In4Ga3As7 (Cm), Pb substituting for In (site 3 of 4), 1 in 12; PBEsol (remark: doubtful); substitution energy E_sub: 1.01 eV